Formula & Case & Method & Remark & Result \\
\hline
Bi at the Σ9 (114)[1-10] symmetric tilt grain boundary in fcc Cu & one solute atom per 1.08 nm² & r²SCAN & not checked against measurements & ΔE$_{seg}$,FS from substitutional bulk Cu, solute in as-cleaved position, negative if bound -2.39 eV \\
W-segregated Cu(111)/3C-SiC($\bar{1}$$\bar{1}$$\bar{1}$) coincidence interface, C-terminated & area per solute 0.72 nm², supercell with 13:9 surface cells, rotation angle 13.9°, in-plane strains in SiC of -1.4% and -1.4% & r²SCAN & not checked against measurements; an idealized interface, with no sites tried inside the SiC; includes a transfer of charge that parted faces wouldn't have & ΔE$_{seg}$^s, bulk Cu substitutional site → SiC fracture surface (negative if segregation is favored) -1.56 eV \\
Ru at the coincidence interface of Cu(111) with two sheets of 2H-MoS2 & one solute atom per 1.04 nm², matched at 19:12 surface cells, rotated by 6.6°, MoS2 strained by -0.2% and -0.2% & r2SCAN+rVV10 & not checked against measurements; an idealized interface, with no sites tried inside the MoS2 & free-surface segregation energy in copper, solute on the Cu fracture surface, referenced to a bulk substitutional site (negative if bound) 0.12 eV \\
Sb at the coincidence interface of Cu(111) with bcc Ta(110) & one solute atom per 0.78 nm², matched at 14:10 surface cells, rotated by 10.2°, Ta strained by 3.1% and -2.7% & r²SCAN & not checked against measurements; an idealized interface, with no sites tried inside the Ta; the conductor would break within itself first & free-surface segregation energy E$_{seg}$ (substitutional site in bulk Cu → Ta fracture surface, negative if bound) -2.62 eV \\